DFT results

[the study of a defect (r2SCAN+rVV10, against HSE06's band edges)] Rb2Zn3S4 (space group Ibam, No. 72), point defect P_S: defect formation energy for a midgap Fermi level, minimized over the allowed atomic chemical potentials = 0.83 eV